With r2SCAN, we obtain for Ti$_6$TaRh$_5$ (#123) a volume of 15.2 Å³ per atom.
With r2SCAN, we obtain for the (102) surface of Cu6TaNbTe8 (P-4m2) (remark: perhaps lowered by a distortion) a surface energy of 0.52 J/m².